At the rev-vdW-DF2 level, an adlayer of atomic Mo on Mo(111) (1.2 nm² cell) (remark: lies above a mixture of thinner and denser layers in rev-vdW-DF2) shows a work function for an areal density of 3.3 adsorbates per nm² of 4.19 eV, an average Bader charge per adsorbate at a coverage of 3.3 nm⁻² of -0.13 e, a work function for an areal density of 7.5 adsorbates per nm² of 4.21 eV, an average Bader charge per adsorbate at a coverage of 7.5 nm⁻² of -0.09 e, a work function for an areal density of 9.2 adsorbates per nm² of 4.28 eV and an average Bader charge per adsorbate at a coverage of 9.2 nm⁻² of -0.08 e.
At the r²SCAN on r²SCAN+rVV10 geometries level, an F atom (in CHF; bonded to C) of reacted CF (turned into CHF (with H from the slab, on Ru)) on Ru(0001) surface with a monolayer of hydrogen adsorbed at fcc hollow sites (coverage 0.99 per nm²) (remark: other products may be lower) shows a ground-state Bader charge of F of -0.67 e, a final-state Bader charge of F, including the core-hole charge of 0.00 e and a screening electrons gained by the adsorbate with the core hole (Bader count, which overstates charge transfer) of 0.65.
According to DFT-r2SCAN, an O atom (neighbours Zn at 1.93 Å (which has 4 O), Ga at 1.95 Å (4 O), Zn at 2.11 Å (5 O), In at 2.22 Å (6 O); 3.79 Å from the defect) at interstitial H (charge -1; as H on metal; nearest metals Ga at 1.9 Å, In at 1.9 Å, Ga at 3.2 Å, Ga at 3.2 Å and Ga at 3.4 Å) in amorphous InGaZnO₄ (a-InGaZnO₄) (remark: such values missed their lab check; a learned potential made the glass; usually not the lowest form at this charge; includes a lasting rearrangement of the glass) has a ¹⁷O QCC (C_Q) of 1.82 MHz and an electric field gradient asymmetry parameter of 0.71.
According to r²SCAN ΔSCF on HSE06 geometries, an O atom (bonded to 1 N at 1.49 Å, 1 Ga at 1.91 Å and 1 Zn at 2.19 Å; bonded to the added N; 6.0 Å into the amorphous InGa3Zn2O8 from the interface) at an O vacancy with added N (charge +1; 6.7 Å into the amorphous InGa3Zn2O8 from the interface) in a stack of bilayer of a-HfO₂ on top of a-InGa₃Zn₂O₈ (remark: atoms' shifts narrowly missed their lab check; one small model of the interface; includes a wider rearrangement of the stack) has a defect-induced shift in the O 1s binding energy of the same atom of 2.03 eV.
According to RPBE, ordered As-for-Si substitution (1 per 8 Si sites) in silicon (Fd-3m, no. 227) (neutral Si7As cell of symmetry P-43m, in shear on (111) along [11-2], other stresses relaxed) has a true shear stress at a shear strain of 1.4% of 0.37 GPa, a true shear stress at a shear strain of 3.5% of 0.82 GPa, a true shear stress at a shear strain of 7% of 1.34 GPa, a true shear stress at a shear strain of 10.5% of 1.95 GPa, a true shear stress at a shear strain of 14% of 2.52 GPa and a true shear stress at a shear strain of 17.5% of 3.20 GPa.
According to DFT-r2SCAN, Si at the Σ5 (210)[001] symmetric tilt grain boundary in bcc W (substituting for W 0.3 Å from the boundary plane, one solute atom per 0.90 nm²) (remark: this method missed its lab check) has a solute segregation energy, referenced to a substitutional site in bulk W (negative values favour segregation) of -2.20 eV.
According to LAK on r²SCAN geometries, a Ga atom (bonded to 4 O; to 5 O without the defect; 2.21 Å from the defect) at an O vacancy (charge +2; the missing O was bonded to 1 In, 2 Ga and 1 Zn; nearest metals In at 2.2 Å, Ga at 2.2 Å, Ga at 2.4 Å, Zn at 3.1 Å and Ga at 3.2 Å) in a-InGaZnO (In:Ga:Zn = 4:2:3) (remark: such values missed their lab check; a learned potential made the glass; the structure isn't a minimum in HSE06) has a ⁷¹Ga C_Q of -24.6 MHz.
According to LAK on r²SCAN geometries, a Ga atom (neighbours O at 1.81, 1.83 and 1.90 Å; H at 1.59 Å; nearest metal Ga at 3.07 Å; 1.59 Å from the defect) at interstitial H (charge -1; as H on metal; nearest metals Ga at 1.6 Å, In at 2.2 Å, Ga at 3.0 Å, Zn at 3.0 Å and Ga at 3.3 Å) in a-InGaZnO (In:Ga:Zn = 2:3:1) (remark: such values missed their lab check; a learned potential made the glass; usually not the lowest form at this charge; includes a lasting rearrangement of the glass) has a ⁷¹Ga C_Q of 12.3 MHz and an electric field gradient asymmetry parameter of 0.35.
At the HSE06-D3(BJ)//r²SCAN+rVV10 level, the reaction O-H* + MoCl5 → O-MoCl4* + HCl at a full inhibitor layer of butanoic acid (bound by nPrCOOH + OH* → C4H7O2* + H2O; 3.4 per nm²), less one molecule per cell, on a-SiO₂ (4.1 OH/nm²) (1.45 nm² cell) (remark: not checked against measurements; an unconfirmed saddle; one patch of a glass that a learned potential made; the slab has a lower form) shows a transition-state energy referenced to the reactants at infinite separation of -0.22 eV, an activation energy from the adsorbed state of 0.98 eV and a ΔETS, inhibited minus uninhibited surface, each at its best site of 0.29 eV.
According to DFT-r2SCAN, an In atom (with a share of the trapped electrons; neighbours O at 2.14, 2.26, 2.36 and 2.56 Å; nearest metal Ga at 2.58 Å; 4.13 Å from the defect) at interstitial H (charge -1; as a hydroxyl; nearest metals Ga at 2.6 Å, Ga at 2.6 Å, Ga at 2.7 Å, Ga at 2.8 Å and Ga at 2.8 Å) in amorphous InGaO_x (In/Ga = 1/5) (remark: not checked against measurements; a learned potential made the glass; metals trap two of the electrons, and in HSE06 such forms are almost never as stable as charge +1; includes a lasting rearrangement of the glass; without the cell's charged background, about 0.2 eV higher per unit of positive charge; with the core hole its sign may differ) has an In 1s binding energy shift in the initial-state approximation, relative to the In mean in the pristine film of 0.34 eV and an In 1s binding energy shift in the initial-state approximation, relative to the same atom without the defect of 0.02 eV.
At the transition-state theory on optB88-vdW//r²SCAN+rVV10 level, the reaction O-H* + AlMe3 → O-AlMe2* + CH4 (AlMe3 = trimethylaluminium) at a full inhibitor layer of (dimethylamino)trimethylsilane (bound by SiMe3(NMe2) + H* → SiC3H9* + C2H7N; 2.7 per nm²) on a-Al₂O₃ (7.2 OH/nm²) (1.11 nm² cell, gas at 10 Pa) (remark: not checked against measurements; one patch of a glass that a learned potential made; the slab has a lower form; with estimated vibrations) shows an activation energy for reaction out of the adsorbed state from the Arrhenius equation at 250 °C of 0.52 eV, a decadic logarithm of the rate coefficient in s⁻¹ for reaction out of the adsorbed state at 250 °C of 8.1, a common logarithm of the rate coefficient for the reverse process (per second) at 250 °C of -8.5, an Ea,des of the gaseous product at 250 °C (Arrhenius) of 0.11 eV, a common logarithm of k_des in s⁻¹ for the volatile product at 250 °C of 12.0 and a decadic logarithm of the reaction probability per incident molecule at 250 °C of -3.2.
At the HSE06-D3(BJ)//r²SCAN+rVV10 level, the reaction [C4H9S]* + MoCl5 → Cl* + [C4H9S]MoCl4 at a full inhibitor layer of butanethiol (bound by BuSH + OH* → C4H9S* + H2O; 5.6 per nm²) on Cu₂O(100) model of the Cu native oxide, with 5.6 bridging OH sites per nm² (1.43 nm² cell) (remark: not checked against measurements; a higher saddle may lie on the way; a surface atom is drawn up, over an unknown barrier; from a constrained structure, not a true saddle; includes a rearrangement of the surface; its electronic state is in doubt; the top may be a constrained point on the way into the layer) shows a transition-state energy referenced to the reactants at infinite separation of 1.72 eV.